- heterobilayer of antiparallel GaSe-type AlSe stacked on SnS2 in the AbC BaaB configuration, site letters run upward, cations lowercase and anions uppercase, layers constrained to equal in-plane lattice constants: HSE06 on r²SCAN+rVV10 geometries (remark: not checked against measurements) calculated energy band gap 1.35 eV
- bare Mo(110) surface, band of the umbrella of CH3 bonded to Al and Mo (one mode per cell) at the reacting site after the step AlMe3 → AlMe2* + Me*, in-plane cell area of 1.1 nm²: PBEsol (remark: not checked against measurements; the product may have lower forms) IR intensity per cell from the dynamic dipole normal to the surface 0.0 km/mol
- TiN (Fm-3m), cleavage along a (100) plane doped with Hf at Ti sites, Hf coverage 2.79 nm⁻², i.e. 1 per 4 surface primitive cells, neutral supercell, 2.12 Å interplanar spacing at the cut, both fracture faces terminated by Ti and N: PBEsol on rescaled r²SCAN geometries (remark: not checked against measurements) W_sep(with Hf) − W_sep(pure) per Hf atom for rigid cleavage -0.43 eV, rigid-block cohesive strength estimated at the separation of maximum traction in r2SCAN 31.6 GPa, relative change in cohesive strength vs. the pure crystal (estimated at the r2SCAN peak-stress separation) -5.8 %
- ordered Hf0.5Zr0.5O2 (Pc), H_i–V_O complex, 2Hf+1Zr-coordinated O site (mean 2.11 Å), net spin polarization 1 μB in the +2 charge state and 0 μB in the +1 charge state, +1 state taken in its metastable configuration: DD-r²SCAN (remark: one charge is never the lowest (negative U); the pair isn't bound at some charges; such barriers missed their lab check, and real ones can be far lower) Marcus barrier for conduction-band electron capture by the +2 charge state 0.21 eV
- amorphous multicomponent oxide with In, Ga and Zn cations in a mole ratio of 2:3:1, O atom (bonded to 1 In and 2 Ga; 3.09 Å from the defect) at an O vacancy (charge +2; the missing O was bonded to 1 In, 1 Ga and 1 Zn; nearest metals Zn at 1.7 Å, Ga at 1.9 Å, In at 2.3 Å, Ga at 3.5 Å and Ga at 3.8 Å): r2SCAN (remark: such values missed their lab check; a learned potential made the glass) nuclear quadrupole coupling constant C_Q of ¹⁷O 5.83 MHz, asymmetry parameter of the nuclear quadrupole interaction 0.27
- amorphous Ga-Zn oxide (Ga:Zn = 1:5), O vacancy holding one H (charge -1; with two electrons trapped on metals): r2SCAN (remark: not checked against measurements; a learned potential made the glass; without the cell's charged background, about 0.2 eV higher per unit of positive charge; with the core hole its sign may differ; some sites may ionize in a larger cell; some sites aren't minima in HSE06; most sites are probably less stable than at charge +1) initial-state O 1s binding energy shift (averaged over O atoms within 4 Å of the defect, relative to the same atoms in the defect-free structure, mean of 25 sites) -0.11 eV, initial-state O 1s BE shift (avg. over O within 4 Å of the defect vs. same atoms without it, min. of 25 sites) -0.33 eV, initial-state O 1s binding energy shift (averaged over O atoms within 4 Å of the defect, relative to the same atoms in the defect-free structure, maximum of 25 sites) 0.10 eV
- Si0.5Ge0.5(100) surface with OH bound to the Si atom and H to the Ge atom of each dimer, on alternating sides of the row, surface Si atom (bonded to 3 Ge, and to O of the adsorbate; 2.7 Å below the adsorbate-free surface's top heavy atom) beside reacted N2O (split into N2 (with no bond to the surface) and O (on Si)), surface coverage 0.82 nm⁻²: r²SCAN on r²SCAN+rVV10 geometries (remark: one random arrangement of the alloy; other products may be lower) Bader charge on Si in the ground state 1.18 e, Si Bader charge (core-hole state, incl. hole charge) 0.42 e
- SiO2 (P41212), α-cristobalite structure, in tension along [110], other stresses relaxed: r2SCAN (remark: past the first instability in r2SCAN) Si-O bond length (most elongated bond of this type) under a tensile strain of 7.5% 1.613 Å, Si-O bond length (most elongated bond of this type) under a tensile strain of 10% 1.613 Å, Si-O bond length (most elongated bond of this type) under a tensile strain of 12.5% 1.614 Å, Si-O bond length (most elongated bond of this type) under a tensile strain of 13.1% 1.614 Å, Si-O bond length (most elongated bond of this type) under a tensile strain of 13.8% 1.614 Å, Si-O bond length (most elongated bond of this type) under a tensile strain of 14.4% 1.615 Å
- adsorbate-free RuO2(110), ordered monolayer of the sulfonic acid C8H18O3S (R-SO3H → RSO3* + H*, R = octyl, H* on a surface anion), coverage 5.1 molecules nm⁻², 2 per surface cell: rev-vdW-DF2 (remark: not checked against measurements; r2SCAN+rVV10's magnetism here may be an artefact; not every molecule is bonded to the surface; protons moved, so the layer isn't quite the equation's product; without spin, though the layer may be magnetic) reaction energy per molecule relative to the uncoated surface and gas-phase molecules (negative = favorable) -2.52 eV, SAM formation energy per area vs the unfunctionalized surface and gas-phase precursor (favorable when negative) -12.9 eV/nm²
- α-Al2O3 (R-3c), Mg on Al's site next to Y on Al's site, charge 0, spin 1/2, about C1 symmetry, nucleus: Al with 6 O at 1.80 to 1.99 Å, 1.97 Å from the atom with the most spin: PBEsol on HSE06 geometries (remark: the isotropic part lacks core polarization) a_iso(²⁷Al) -12.5 MHz, ²⁷Al anisotropic hyperfine constant b (A∥ = a + 2b) -0.55 MHz
- the aqueous cleavage of the Si-C bond of Si(OH)3-CH3 (a cluster model of a low-k organosilicate) by acid hydrolysis with H3O⁺, 4 further explicit waters, etchant at 1 mol/L, an alternative to the lowest path found, direct path with no adduct: ωB97M-V/C-PCM//B3LYP-D4 (remark: this method missed its lab check; probably too high, as the hydronium must stay beside the bond) largest free energy barrier at 25 °C measured from the reactants or any preceding minimum 170.4 kJ/mol
- an extra H atom in amorphous Ru80P20, in one cell, at the highest saddle of the easiest endless path, with nearby atoms Ru 1.70, Ru 1.72, Ru 1.82 Å away: r2SCAN (remark: a learned potential made the glass; no mode is imaginary here, as the unstable one also moves the host) frequency of the lowest of three localized H vibrations with the host held fixed 541 cm^-1, frozen-host H vibrational frequency ν_2 (second of three in ascending order) 1281 cm^-1, highest of the three local vibrational mode (LVM) frequencies of H in the frozen host 1659 cm^-1
- the reaction SiH4* → SiH3* + H* on Si-terminated NiSi2(111) precovered with 7.8 CO per nm², 1.15 nm² cell: r²SCAN+rVV10//rev-vdW-DF2 (remark: the same calculation in rev-vdW-DF2 missed its lab check on clean surfaces' barriers; the layer has a lower arrangement that the search missed; counts from the reactant's rearranged layer; the top may be too high, as its layer is in a higher form than the reactant's; the layer is metastable; only an estimate, as no saddle converged) apparent activation barrier, referenced to the gas-phase reactant 0.42 eV
- Ti2AlC (P63/mmc), Re migration by the interstitial mechanism: optB86b-vdW on r²SCAN geometries (remark: not checked against measurements) migration barrier within the (001) plane 0.75 eV, upper bound on the barrier to 3D long-range migration, E_m 6.70 eV, solution energy at the highest saddle point, relative to bulk Re 2.44 eV
- SiH3SiH2SiH2 adsorbate on delta-Ni2Si(100) indexed with b < a < c, Ni termination, precovered with PF3 at 2.9 nm⁻², in-plane cell area 1.05 nm²: RPBE//rev-vdW-DF2 (remark: the same calculation in rev-vdW-DF2 missed its lab check on clean surfaces; the layer rearranges into a higher form than its reference, and a lower one may exist; an adsorbate has partly split) E_f (vs. SiH4(g), H2(g)) -1.07 eV, change in adsorption energy relative to the clean surface (positive = weaker binding) 1.42 eV
- cleavage of CF3C(O)CHC(CF)O* into CF2C(O)CHC(CF)O* and F* on the Al/Cu-terminated (101) surface of θ-phase CuAl2: RPBE//rev-vdW-DF2 barrier height from the adsorbed reactant to the transition state 0.84 eV
- the aqueous cleavage of the Si-Si bond of SiH3-SiH3 (a cluster model of silicon) by HF2⁻, no further explicit waters, etchant at 1 mol/L, associative path: ωB97M-V/SMD//B3LYP-D4 (remark: this method missed its lab check; the change with temperature is unreliable; B3LYP-D4 and ωB97M-V disagree, so the saddle may be misplaced; with so few waters the barrier may be far off) largest free energy barrier at 80 °C measured from the reactants or any preceding minimum 76.3 kJ/mol, common logarithm of the transition-state theory (TST) rate per bond per second in 1 molar etchant at 80 °C 1.6
- ZnInGaO4 (R3m), Hf_Ga, modeled as ordered, q = +1 defects at 1E20/cm³, no phonon scattering by electrons or holes: r²SCAN + T-matrix and Boltzmann transport (remark: this method missed its lab check on dopants that give free carriers; the real, disordered material conducts heat much less well) mean rate of pure mass-difference scattering of phonons by defects at 1.5 THz 1.8 ns⁻¹
- amorphous indium-gallium oxide (1:2 In:Ga), Ga atom (bonded to 5 O; 2.40 Å from the defect) at interstitial H (charge -1; as a hydroxyl; nearest metals Ga at 2.4 Å, Ga at 2.4 Å, Ga at 2.5 Å, In at 2.6 Å and Ga at 3.1 Å): r2SCAN (remark: not checked against measurements; a learned potential made the glass; metals trap two of the electrons, and in HSE06 such forms are almost never as stable as charge +1; includes a lasting rearrangement of the glass; without the cell's charged background, about 0.2 eV higher per unit of positive charge; with the core hole its sign may differ) Ga 1s BE shift (initial state only) vs. mean Ga BE of the defect-free film 0.05 eV, initial-state contribution to the Ga 1s binding energy shift, referenced to the same atom with no defect present -0.22 eV
- exchange reaction GaH(C2H5)2(g) + SiH4(g) → GaH2(C2H5)(g) + SiH3CH2CH3(g): PW6B95-D3(BJ)//ωB97X-D3(BJ) (remark: not checked against measurements) ΔH_r(T = 298 K) -11.5 kJ/mol
- SiH2(NHtBu)2 adsorbed on hydroxylated bixbyite In2O3(111), with 3.4 bridging OH per nm², coverage 0.56 per nm², reacted: split into SiC8H21N2 (on O) and H (on O), 1 Si-H bond opened: RPBE-D3//r²SCAN+rVV10 (remark: not checked against measurements; electrons probably enter the slab's conduction band, so it's sensitive to the cell and method; other products may be lower) adsorption energy with surface reaction, referenced to the gas-phase molecule (exothermic negative) -2.26 eV
- Pt(111) with 0.25 ML of adsorbed C: RPBE (remark: the added element's arrangement is assumed) vacuum work function 5.55 eV
- a-ZnSnO3, reaction Zn-O + NH3 → Zn-NH2 + H-O of one molecule with one Zn-O bond, at one 2.01 Å bond chosen for a low-lying TS, where the attacked Zn has 4 O neighbors and the leaving O has 2 Sn and 1 Zn, at 98° and 132° to the bond: transition-state theory on r²SCAN+rVV10 (remark: not checked against measurements; a learned potential made the glass; other bonds change too; the search is unsure in glasses with a metal; rough, as the saddle's unstable mode wasn't resolved; a higher saddle may lie on the way; no tunnelling or back reaction) log10 of the rate constant in s⁻¹ from the pre-reaction complex at 400 °C 8.7, log10 of the rate constant in s⁻¹ from the pre-reaction complex at 900 °C 10.3
- cluster-model (Si10, H-capped, (100)-like) edge Si(OH)F-Si bond under oxidation by peracetic acid (PAA) with HF in aqueous solution, 3 extra explicit H2O, preassociated etchant at 1 mol/L, multistep oxidation: ωB97M-V/SMD//B3LYP-D4 (remark: this method missed its lab check) largest free energy barrier at 25 °C measured from the reactants or any preceding minimum 61.1 kJ/mol, log10 of the pseudo-first-order Eyring rate constant per bond in s⁻¹ at 25 °C and 1 mol/L preassociated etchant 2.1
- *CHCHC → *CHC + *CH on the Si-terminated (110) facet of Mo5Si3: rev-vdW-DF2 (remark: this method missed its lab check) barrier height from the adsorbed reactant to the transition state 0.84 eV
- clean C54-TiSi2(001), N atom (bonded to 2 C and Hf, and to Ti of the surface; one of 2 alike) of intact adsorbed Hf(NEtMe)4, surface coverage 0.64 nm⁻²: r²SCAN ΔSCF on r²SCAN+rVV10 geometries (remark: its lab check passed, but had no case like this; the thin slab distorts; the surface is metastable, as it has a lower form) binding energy of the N 1s photoemission line (zero at the Fermi level, calibrated using one measured line) 398.31 eV
- Ni (Fm-3m), isolated [110] nanowire with a diameter of 0.61 nm, made, 7 atoms per unit cell: PBEsol (remark: this method missed its lab check on elements' work functions) workfunction ϕ 4.71 eV
- regular Si-Si bond with added Cl near the interface of SiO2 on Si0.75Ge0.25(001) strained to Si, located in Si0.75Ge0.25, interface 1 at a distance of 1.6 Å: r2SCAN (remark: one site in one model; the passivant doesn't stay bonded at the defect; the defect moves or rebonds away from this site; its depth differs with its charge; not checked against measurements) dissociation energy for release of a free Cl atom, defect charge q = +1 in both initial and final states 2.91 eV, dissociation energy for release of a free Cl atom, defect charge q = 0 in both initial and final states 1.78 eV, E_b vs. free Cl atom (E_F = E_V of Si0.75Ge0.25, positive when bound) 1.78 eV
- wurtzite GaN with Mg on 8.33% of the cation sites and Sn on 8.33% of the cation sites, stress-free, one quasi-random Ga40Mg4Sn4N48 cell, lowest unconstrained path found for polarization reversal in 48 formula units: r2SCAN (remark: not checked against measurements) polarisation switching barrier 105.3 meV per formula unit
- zinc-blende GaAs (F-43m), Ag_Ga, charge -1, spin 1/2, about C1 symmetry, nucleus: As with 3 Ga at 2.42 to 2.44 Å and 1 Ag at 2.55 Å, with the most spin: HSE06 (remark: sensitive to the k-mesh; the isotropic part lacks core polarization; in a test radical the isotropic part was over 25% off the all-electron value) smallest-magnitude principal value of the ⁷⁵As hyperfine tensor 40.8 MHz, principal HFCC A(⁷⁵As), intermediate in magnitude 42.2 MHz, ⁷⁵As A-tensor principal value A_3 (ordered by increasing magnitude) 367 MHz
- complex of hydrogen with silicon-site nitrogen close to where Si3N4 meets (001)-oriented Si, 9.0 Å on the silicon side of interface no. 2: TASK (remark: one site in one model; shallow levels aren't counted; the passivant doesn't stay bonded at the defect) stable charge state throughout the Si band gap 0.00 e
- clean (110) facet of rutile SnO2, band of the antisymmetric Sn-O stretch of O bonded to Hf and three Sn (the lower in wavenumber of 2 such; one mode per cell) at the reacting site after the step HfCl4 → HfCl3* + Cl*, in-plane cell area of 1.3 nm²: rev-vdW-DF2 (remark: not checked against measurements; the product may have lower forms; less sure, as it couples to atoms that were held) IR intensity per cell from the dynamic dipole normal to the surface 0.0 km/mol